- SrCaMgP2 [Cmc21]: PBEsol volume 24 Å³/atom
- (001) NbVO4 surface [C2/m], t_film = 6.2 Å: PBEsol+SOC (remark: doubtful: it includes the strain energy of another functional's geometry) surface formation energy 0.8 J m⁻²
- (110) Al2SbBi surface [I-42d], t_film = 17.7 Å: TASK calculated minimum direct band gap 1.860 eV
- RbLi2F3 [Immm], (100) surface, 5.8 Å film: r2SCAN+SOC surface formation energy 0.5 J m⁻²
- HfNiGa [P-62m], (10-10) surface, 17.6 Å film: r²SCAN density of states within about 0.2 eV of the Fermi energy 0.433 states/eV per atom
- HfFeIrGa [F-43m], (110) surface, 8.7 Å film: MS0 (remark: doubtful) vacuum work function 4.4 eV
- Co2Zr2HfSc2 [P1]: HSE06 (remark: doubtful: it includes the strain energy of another functional's geometry) mixing energy relative to Sc2Zr3Co2 and Sc2Hf3Co2 in the C2/m structure 0.892 meV atom⁻¹
- NiTaB [Cmcm]: r²SCAN density of states within about 0.2 eV of the Fermi energy 0.317 states/eV per atom
- (10-10) AlCo3Zr2 surface [P63/mmc], t_film = 8.7 Å: PBEsol surface formation energy 2.6 J m⁻²
- TiCr2NiO6 [R3], substitutional bismuth on the titanium site (Bi_Ti), 1 out of 4: r2SCAN+rVV10 substitution energy E_sub 7.6 eV
- Pd3S [Cmcm], (100) surface, 11.0 Å film: r²SCAN density of states within about 0.2 eV of the Fermi energy 0.532 states/eV per atom
- HgZnS2 [Cm], (010) surface, 7.9 Å film: PBEsol VBM depth below vacuum 5.8 eV
- ZnSc2Y [P4/mmm], neutral boron interstitial (B_i), simulation box of 32 atoms: r²SCAN largest displacement magnitude among host-lattice atoms 0.252 Å
- (010) AlLa2Si surface [P21/m], t_film = 12.2 Å: r2SCAN+SOC density of states within about 0.2 eV of the Fermi energy 0.607 states/eV per atom
- ReTl2Cl6 [Fm-3m]: HISS (remark: not the ground state) total magnetic moment per atom 0.3 μB/atom
- Al3In2P5 [R3m]: HSEsol calculated minimum direct band gap 2.331 eV